Calculated properties

| Crystal | Method | Remark | Result |
|---|---|---|---|
| CHCHCHCCCO_ads on ruthenium (10-11) | RPBE//rev-vdW-DF2 | the same calculation in rev-vdW-DF2 missed its lab check | formation energy w.r.t. CH$_4$(g) + H$_2$O(g) + H$_2$(g) 8.05 eV |
| Mo(CO)5 adsorbed on the Mo (110) facet | optB88-vdW//rev-vdW-DF2 | the same calculation in rev-vdW-DF2 missed its lab check | formation energy relative to Mo(s), CH$_4$(g), H$_2$O(g) and H$_2$(g) 4.55 eV |
| CH$_2$NH$_2$_ads on rhodium (111) | rev-vdW-DF2 | this method missed its lab check | formation energy w.r.t. CH$_4$(g) + NH$_3$(g) + H$_2$(g) 0.11 eV |